Computed values

formula & symmetry & case & theory & remark & result \\
\hline
ScZr2Al & Fm-3m, cubic & - & rSCAN & - & density of electronic states g(E) within roughly 0.2 eV on either side of the Fermi level 0.803 states/eV per atom; ⟨vF⟩ 2.744 10⁵ m/s \\
IrTe2 & P-3m1 & -1.5% biaxial strain in the (11-20) plane & PBE+D3(BJ) & - & density of electronic states g(E) within roughly 0.2 eV on either side of the Fermi level 0.554 states/eV per atom; ⟨vF⟩ 6.182 10⁵ m/s; energy relative to the unstrained structure 3.788 meV per atom; average in-plane stress (tensile positive) -1.780 GPa \\
ordered Sn0.3Ge0.3Si0.4 & Imm2, orthorhombic & +0.75% strain applied along the [010] axis & LDA & doubtful & density of electronic states g(E) within roughly 0.2 eV on either side of the Fermi level 0.062 states/eV per atom \\
CrMoN2 & P-3m1, trigonal & - & PBE & - & density of electronic states g(E) within roughly 0.2 eV on either side of the Fermi level 0.650 states/eV per atom; ⟨vF⟩ 4.529 10⁵ m/s \\
Ta2NbMoC4 & C2/m, monoclinic & (100) biaxial strain, ε = +0.75% & PBEsol & - & density of electronic states g(E) within roughly 0.2 eV on either side of the Fermi level 0.316 states/eV per atom; energy relative to the unstrained structure 1.955 meV per atom; average in-plane stress (tensile positive) 4.448 GPa \\
ordered Sn0.3Ge0.7 & R3m, rhombohedral & (0001) biaxial strain, ε = +2.25% & PBEsol & - & density of electronic states g(E) within roughly 0.2 eV on either side of the Fermi level 0.111 states/eV per atom; energy relative to the unstrained structure 9.626 meV per atom; average in-plane stress (tensile positive) 2.312 GPa \\
ScTiAl2O6 & P-3m1, trigonal & constrained to the ScYAl2O6 lattice & PBEsol & - & density of electronic states g(E) within roughly 0.2 eV on either side of the Fermi level 0.296 states/eV per atom; DOS spin polarization near EF 100 %; largest atomic spin magnetic moment 0.863 μ_B \\
PtPdSi2 & P21/m & - & SCAN & - & density of electronic states g(E) within roughly 0.2 eV on either side of the Fermi level 0.236 states/eV per atom \\
AlBP2 & P-3m1, trigonal & - & optB88-vdW & - & density of electronic states g(E) within roughly 0.2 eV on either side of the Fermi level 0.298 states/eV per atom \\
Hg2AsCl & R3m, rhombohedral & - & PBE & - & density of electronic states g(E) within roughly 0.2 eV on either side of the Fermi level 0.165 states/eV per atom; ⟨vF⟩ 2.951 10⁵ m/s \\
Ti2SiN & R-3m & +2.25% biaxial strain in the (11-20) plane & WC & - & density of electronic states g(E) within roughly 0.2 eV on either side of the Fermi level 0.651 states/eV per atom; ⟨vF⟩ 3.957 10⁵ m/s \\
ZrWTe8 & P422, tetragonal & (001) biaxial strain, ε = +3.6% & optB86b-vdW & doubtful & density of electronic states g(E) within roughly 0.2 eV on either side of the Fermi level 0.354 states/eV per atom \\
B2 RuTa & Pm-3m & - & LAK & - & density of electronic states g(E) within roughly 0.2 eV on either side of the Fermi level 1.470 states/eV per atom; ⟨vF⟩ 3.375 10⁵ m/s \\
ordered MnTe0.75Se0.25 & Pm-3m, cubic & constrained to the Ca4Te3Se lattice & PBEsol & - & density of electronic states g(E) within roughly 0.2 eV on either side of the Fermi level 0.230 states/eV per atom; DOS spin polarization near EF 59.26 %; largest atomic spin magnetic moment 4.352 μ_B \\
WZrS3Se & P3m1, trigonal & under 4 GPa & PW91 & - & density of electronic states g(E) within roughly 0.2 eV on either side of the Fermi level 0.277 states/eV per atom \\
ZrTiN2 & R-3m & +1.6% biaxial strain in the (0001) plane & SCAN & - & density of electronic states g(E) within roughly 0.2 eV on either side of the Fermi level 0.385 states/eV per atom \\